one adsorbed Cu atom on the bare (10-10) surface of AlN, no chemical reaction with the support by DFT (PBEsol) (remark: the same calculation in r2SCAN+rVV10 missed its lab check) → binding energy against the free atom (positive if bound) 2.39 eV
(Y, F)-codoped TiO2 in the α-PbO2 structure (2 Y_Ti + 2 F_O in 8 f.u.), relaxed to zero stress, lowest-energy configuration sampled by r2SCAN+rVV10 (remark: this method missed its lab check; the rutile cell is partly reconstructed; the α-PbO2-type cell is partly reconstructed; these methods wrongly put other TiO2 phases below rutile; the α-PbO2-type cell's phonons weren't tested) → energy relative to the rutile phase -219.4 meV per formula unit
bare buckled-dimer Ge(100), p(2×2) cell, following fluorine adsorption to 6.3 × 10¹⁴ cm⁻², removal of one surface atom as GeF(g), cell area 1.28 nm² by HSE06//r2SCAN+rVV10 (remark: not checked against measurements; an upper bound) → removal energy (at the easiest site found, with any ligands taken from the surface) 4.21 eV
reaction RuH(PF3)2* → RuH(PF3)* + PF3* on Ru/Si-terminated CsCl-type RuSi(110) by RPBE//rev-vdW-DF2 → activation barrier from the adsorbed reactant 1.17 eV
elementary step CCHCHCHC* → CHCHCHC* + C* over Rh(111) in the presence of 4.0 preadsorbed N* per nm², A = 1.01 nm² by r2SCAN+rVV10//rev-vdW-DF2 (remark: not checked against measurements; the layer rearranges into a higher form than its reference, and a lower one may exist; the slab's lower magnetic state isn't used) → reaction energy (each species adsorbed separately) 0.83 eV
clean (111) surface of copper, bis(cyclopentadienyl)cobalt adsorbed on a full inhibitor layer of acetylacetone (enol) (bound by Hacac → C5H7O2* + ½ H2; 2.7 per nm²), supercell area of 1.48 nm² by transition-state theory on rev-vdW-DF2//r2SCAN+rVV10 (remark: not checked against measurements; the inhibitors move aside, over an unknown barrier; with estimated vibrations) → Arrhenius activation energy of molecular desorption (250 °C) 0.55 eV, log10 of the rate constant of molecular desorption in s⁻¹ (150 °C) 9.9, log10 of the rate constant of molecular desorption in s⁻¹ (250 °C) 11.2, log10 of the rate constant of molecular desorption in s⁻¹ (350 °C) 12.0
gaseous MoCl3(NMe2)⁺, doublet, cation of: trichloro(dimethylamido)molybdenum by ωB97X-D3(BJ) → zero-point energy 2.376 eV
the gas-phase ion-pair formation e⁻ + BMe2(PH3) → BMe2⁻ + PH3⁺ + e⁻ by B2GP-PLYP-D3(BJ)//ωB97X-D3(BJ) (remark: not checked against measurements) → thermochemical threshold energy at 0 K 10.62 eV
OH group replacing one S atom in a suspended 1T-HfS2 monolayer by HSE06 hybrid DFT (remark: depends on the cell's size; such values missed their lab check) → transition level above valence band (0/-1) 2.06 eV, transition level below conduction band (0/-1) 0.12 eV, transition level relative to the vacuum level (0/-1) -5.00 eV
Ta2N (P-31m), Ag migration by the vacancy mechanism, on Ta's site, paired with a vacancy of Ta, rich limits set by the pure elements or spontaneous vacancies, ignoring other compounds by PBEsol on r2SCAN geometries (remark: the same calculation in r2SCAN missed its lab check; diffusion in real samples may be far faster) → activation energy of diffusion with equilibrium vacancies (Ta-rich) 6.44 eV, activation energy of diffusion with equilibrium vacancies (N-rich) 4.85 eV
α-aluminum(III) oxide, interstitial N (N_i), charge 0, C1 symmetry, local vibrational mode: the only one found about its light atoms, mainly a stretch of O-N by r2SCAN meta-GGA (remark: its lab check passed, but had no case like this) → harmonic wavenumber 1322 cm-1, harmonic wavenumber (¹⁵N in place of ¹⁴N at the defect's N) 1300 cm-1, harmonic wavenumber (¹⁸O in place of ¹⁶O at an O 1.33 Å from the defect's N) 1286 cm-1
a-InZnO (In:Zn = 1:1), Zn atom (neighbours O at 1.92, 1.97, 2.00 and 2.12 Å; H at 1.76 Å; nearest metal Zn at 2.88 Å; 1.76 Å from the defect) at interstitial H (charge 0; as H on metal; nearest metals Zn at 1.8 Å, Zn at 1.8 Å, In at 3.6 Å, In at 3.6 Å and Zn at 3.6 Å) by LAK on r2SCAN geometries (remark: a learned potential made the glass; this form is never the stable one in HSE06) → net s spin on the atom (in its PAW sphere) -0.014 electrons, net p spin on the atom (in its PAW sphere) -0.002 electrons, net d spin on the atom (in its PAW sphere) 0.089 electrons
beta-gallium sesquioxide (C2/m, #12), Ga-site Mg (Mg_Ga), charge 0, spin 1/2, on the Ga site with 6 O at a mean 2.00 Å, about C1 symmetry, nucleus: Mg with 6 O at 1.98 to 2.15 Å, part of the defect, 2.15 Å from the atom with the most spin by DD-PBE0 on HSE06 geometries (remark: the isotropic part lacks core polarization) → isotropic ²⁵Mg hyperfine coupling a 1.91 MHz, axial ²⁵Mg hyperfine coupling b (A∥ = a + 2b) -0.29 MHz
InGaZnO4 (indium gallium zinc oxide) (P2/m, #10), O-site P (P_O), cations ordered, energetically most favourable configuration at each charge by r2SCAN meta-GGA (remark: not checked against measurements) → lowest principal value of the elastic dipole (positive if it expands the crystal) (charge -1, Fermi level at the valence band top) 16.9 eV, middle principal value of the elastic dipole (positive if it expands the crystal) (charge -1, Fermi level at the valence band top) 18.4 eV, highest principal value of the elastic dipole (positive if it expands the crystal) (charge -1, Fermi level at the valence band top) 19.1 eV
one F atom replacing one O atom in amorphous In-Ga-Zn oxide (In:Ga:Zn atomic ratio 2:2:1), O site, pre-defect bonds 1.83/1.87 Å to Ga and 2.19 Å to In, EF = EC, vs. ½F2 and ½O2 by HSE06 hybrid DFT (remark: a learned potential made the glass; not checked against measurements; one site in one model) → formation energy (charge +1) -0.61 eV, formation energy (charge -1) 0.56 eV
the gas-phase dissociative electron attachment e⁻ + Si(SH)3 → Si(SH)2⁻ + SH by B2GP-PLYP-D3(BJ)//ωB97X-D3(BJ) (remark: not checked against measurements) → thermochemical threshold energy at 0 K 1.26 eV
amorphous TiO2 with 4.1 OH per nm², reaction O-H* + Ru(EtCp)(dmpd) → O-Ru(EtCp)* + Hdmpd (Ru(EtCp)(dmpd) = (2,4-dimethylpentadienyl)(ethylcyclopentadienyl)ruthenium), 1.46 nm² cell by rev-vdW-DF2//r2SCAN+rVV10 (remark: r2SCAN+rVV10 missed its lab check on barriers; a lower path may exist; one patch of a glass that a learned potential made) → activation barrier (from the adsorbed state) 0.81 eV, transition-state energy (relative to the separated reactants) -0.46 eV
gaseous AuCl(C2H4)⁻, doublet, anion of: chloro(ethylene)gold by ωB97X-D3(BJ) → Hirshfeld charge on the Au atom 0.01 e, Hirshfeld charge on the Cl atom -0.55 e, Hirshfeld charge on the ethylene ligand -0.46 e, Hirshfeld spin population on the Au atom 0.13, Hirshfeld spin population on the Cl atom 0.03, Hirshfeld spin population on the ethylene ligand 0.84
ClF3 precursor or reactant on an unpassivated monoclinic HfO2(-111) surface, molecular adsorption, coverage 0.76 nm⁻² by HSE06-D3//r2SCAN+rVV10 (remark: not checked against measurements; at best metastable, as a reacted form is lower in r2SCAN+rVV10) → adsorption energy (negative if bound) -1.47 eV
cubic Sc2O3 (Ia-3), P on O's site by r2SCAN with HSE06 band edges (remark: this method missed its lab check on levels) → zero phonon line (hole capture at charge -1) 3.32 eV, relaxation energy (hole capture at charge -1) 0.94 eV, mean phonon energy (hole capture at charge -1) 65 meV, lower bound on the Huang Rhys factor (hole capture at charge -1) 14.5, classical barrier to nonradiative capture (hole capture at charge -1) 1.50 eV, emission width at 300 K (hole capture at charge -1) 0.63 eV
Y6Pt13Al4 (Im-3m, #229), r2SCAN-relaxed structure by r2SCAN+SOC → ballistic conductance per area (across the (001) plane) 0.207 ×10¹⁵ S/m², ballistic conductance per area (across the (110) plane) 0.214 ×10¹⁵ S/m², ballistic conductance per area (across the (111) plane) 0.219 ×10¹⁵ S/m²
the reaction CH3CH2CH2CH3* → CH3CH2CH2CH2* + H* on Co/Si-terminated CoSi(100) by rev-vdW-DF2 (remark: the barrier may be too low, as DFT didn't follow the whole path) → C-H distance in the transition state (breaking bond) 1.73 Å, magnitude of the transition state's imaginary frequency (rigid slab) 582 cm-1, net Bader charge on the adsorbate in the transition state -0.27 e, zero-point correction to the forward barrier -0.11 eV
MeOH adsorbed on α-cristobalite SiO2(101) with 2.4 OSiMe3 and 2.4 OH per nm², molecular adsorption, coverage 0.61 nm⁻² by r2SCAN+rVV10 (remark: one of several forms of this termination) → net Bader charge on the adsorbate 0.02 e, vacuum level shift on adsorption -0.05 eV
the reaction Al(CH3)2ClF* + TiF3* → Ti(CH3)F3* + Al(CH3)ClF* on Al-terminated Al3Ti(110) by r2SCAN+rVV10//rev-vdW-DF2 (remark: this method puts whole depositions too far uphill; may include the slab's own magnetism) → reaction energy (each species adsorbed separately) -0.75 eV